r2SCAN+U predicts that monoclinic Ba2CuTi2F14 in C2/c, #15 has an electrons per atom (filled shells, F 2p) of 5.6 and a band centre from the valence band top (filled shells, F 2p) of -2.68 eV. r2SCAN predicts that cubic CeRhTe in F-43m, #216 has an electrons per atom (filled shells, Ce 5d) of 2.3, a band centre from the valence band top (filled shells, Ce 5d) of -3.02 eV, an electrons per atom (filled shells, Ce 4f) of 1.2, a band centre from the valence band top (filled shells, Ce 4f) of -0.54 eV, an electrons per atom (filled shells, Rh 4d) of 8.4 and a band centre from the valence band top (filled shells, Rh 4d) of -2.46 eV. r2SCAN+rVV10 predicts that triclinic Hg(AsF6)Br in P1, #1 has an electrons per atom (filled shells, Br 4p) of 5.3, a band centre from the valence band top (filled shells, Br 4p) of -0.96 eV, an electrons per atom (filled shells, F 2p) of 5.5 and a band centre from the valence band top (filled shells, F 2p) of -3.49 eV. r2SCAN gives orthorhombic SrAuZn2In in Imm2, #44 an electrons per atom (filled shells, Au 5d) of 9.7, a band centre from the Fermi level (filled shells, Au 5d) of -4.80 eV, an electrons per atom (filled shells, Zn 3d) of 10, a band centre from the Fermi level (filled shells, Zn 3d) of -7.41 eV, an electrons per atom (filled shells, In 5s) of 1.6 and a band centre from the Fermi level (filled shells, In 5s) of -5.57 eV.